According to DD-PBE0 on HSE06 geometries, Si-site Cu (CuSi) in 3C-SiC (F-43m, cubic) (3C polytype, charge +1, spin 1, about C3v symmetry, nucleus: Si with 4 C at 1.87 to 1.90 Å, 3.13 Å from the atom with the most spin, mean of 3 alike) (remark: the isotropic part lacks core polarization) has a Fermi-contact hyperfine coupling a for silicon-29 of -2.28 MHz and an anisotropic part b of the silicon-29 hyperfine interaction (where A∥ = a + 2b) of -0.50 MHz.